Simulation summary

Compound, System, Theory, β [°], Unit-cell volume per cation site [Å^3]
ZrO₂ with the monoclinic P21/c structure and dual cation substitution by Sc (12.5%) and W (6.25%), "relaxed lattice parameters and positions (zero stress), one Zr₂₆Sc₄W₂O₆₄ SQS, no configurational averaging", r2SCAN+rVV10, 99.1, 34.52
"Eu-doped m-Hf₀.₅Zr₀.₅O₂ (P21/c), 12.5 cat% Eu, with 3.12% compensating O vacancies", "relaxed lattice parameters and positions (zero stress), one Hf₁₄Zr₁₄Eu₄O₆₂ SQS, no configurational averaging", r2SCAN+rVV10, 98.7, 35.54
ZrO₂ with the monoclinic P21/c structure and dual cation substitution by Sc (12.5%) and Mo (6.25%), "relaxed lattice parameters and positions (zero stress), one Zr₂₆Sc₄Mo₂O₆₄ SQS, no configurational averaging", r2SCAN+rVV10, 99.1, 34.53